We ran PET-OMAD-S (machine-learned potential) on LiZrIrSn [F-43m] and found that its volume is 16.6 Å³/atom.
We ran PET-MAD-S 1.6 (machine-learned potential) on CdHg3Te4 [R3m] and found that its volume is 35.5 Å³/atom.
We ran r2SCAN meta-GGA on Pb$_3$MgS$_4$ [C2/m, monoclinic] and found that its volume is 24.5 Å³/atom.
We ran DFT (PBEsol) on CuRuCoTi [F$\bar{4}$3m, cubic] and found that its volume is 12.5 Å³/atom.
We ran HSE06 hybrid DFT on BaAsO3 [R3m] and found that its volume is 17.6 Å³/atom.
We ran HSE06 hybrid DFT on Ni$_2$PdRuGe$_2$ [P4mm, tetragonal] and found that its volume is 13.0 Å³/atom.
We ran r²SCAN+rVV10 on ScSr$_2$SbO$_6$ [I4/m, tetragonal] (under biaxial strain of +0.8% in the (110) plane) and found that its volume is 13.1 Å³/atom.
When Ag$_4$ScY [C2/m, monoclinic] (under biaxial strain of +1.5% in the (010) plane) is calculated with DFT (PBEsol), the volume is 19.5 Å³/atom.
When Ca$_3$MgSr$_2$Ba$_6$ [Imm2, orthorhombic] (ε_[100] = +1.5%, uniaxial) is calculated with HSE06 hybrid DFT, the volume is 54.3 Å³/atom.
We ran r²SCAN+rVV10 on ZnAu$_2$Cu [I$\bar{4}$m2, tetragonal] and found that its volume is 15.0 Å³/atom.
When Sc2HfTe4 [Cmmm] (+1% biaxial strain in the (001) plane) is calculated with BEEF-vdW, the volume is 28.9 Å³/atom.
When AuCo$_3$Ca$_2$ [R$\bar{3}$m, rhombohedral] (under biaxial strain of +1% in the (10$\bar{1}$0) plane) is calculated with r2SCAN meta-GGA, the volume is 17.3 Å³/atom.